Compound & Symmetry & System & Method & Remark & Lattice thermal conductivity at 300 K (with only the defect's force-constant change) [W/(m K)] \\
\hline
3C-SiC & F$\bar{4}$3m & Pt substitutional on C, charge +1, 1 unpaired electron, no free-carrier scattering, 1e20 defects/cm³ & HSE06 (partly with r2SCAN force constants) + T-matrix and Boltzmann transport & the same calculation in r2SCAN missed its lab check on dopants that give free carriers; the defect's scattering is probably a little low; leaves out scattering by the defect's spin or reorientation; from a small supercell, whose images affect the defect strongly & 275 \\